Compound & Space group & System & Functional & Remark & Result \\
\hline
Hf3Sn2Se5Te5 & P1 & neutral Te vacancy (site 3 of 5), 30-atom cell & r2SCAN+D3(BJ) & - & N(E) within ~0.4 eV of E_F 0.220 states/eV per atom \\
rhombohedral Ba₆Sr₈Ni & R3̄, no. 148 & - & HSE & - & N(E) within ~0.4 eV of E_F 1.062 states/eV per atom \\
orthorhombic Pt₂PdGe & Fmmm, no. 69 & Cu_Pt defect (13-fold site), 1 out of 16 & r²SCAN & - & N(E) within ~0.4 eV of E_F 0.303 states/eV per atom \\
tetragonal Ca₄Au₅In & P4/mmm, no. 123 & Au_Ca× defect (14-fold site), periodic cell with 40 atoms & HSE & - & N(E) within ~0.4 eV of E_F 0.431 states/eV per atom \\
orthorhombic Ga₆N₂As₃Sb & Pmm2, no. 25 & - & HSE & - & N(E) within ~0.4 eV of E_F 0.050 states/eV per atom \\
tetragonal Y₄Hf₄Zn₇Cd & I4/mmm, no. 139 & pair arrangement: intermediate & r²SCAN & - & N(E) within ~0.4 eV of E_F 0.625 states/eV per atom; pair association energy (negative favors association) -0.078 eV \\
hexagonal BaSi₂ & P6/mmm, no. 191 & - & PBEsol+D3(BJ)+U & - & N(E) within ~0.4 eV of E_F 0.524 states/eV per atom \\
monoclinic Ca₃Pd₂As₄ & C2/m, no. 12 & - & GGA-PBEsol & doubtful & N(E) within ~0.4 eV of E_F 0.334 states/eV per atom \\
orthorhombic TaNb₂MoS₈ & Pmm2, no. 25 & V_S× defect (site 2 of 4), periodic cell with 24 atoms & r2SCAN+SOC & - & N(E) within ~0.4 eV of E_F 0.401 states/eV per atom \\
tetragonal LaIrAl₃ & I4mm, no. 107 & - & vdW-DF-C09 & - & N(E) within ~0.4 eV of E_F 0.606 states/eV per atom \\
rhombohedral Ti₃Pd₂Al₂ & R3̄m, no. 166 & Pd_Ti× defect (next to 6 Al, 4 Pd and 4 Ti), periodic cell with 28 atoms & r²SCAN & - & N(E) within ~0.4 eV of E_F 0.555 states/eV per atom; spin polarisation near the Fermi level 17.40 %; net spin magnetisation per cell 12.17 μ_B; largest local magnetic moment (spin contribution) 1.213 μ_B \\
monoclinic Zr₂Co₃Si₄ & P2₁/c, no. 14 & - & SOGGA & - & N(E) within ~0.4 eV of E_F 0.559 states/eV per atom \\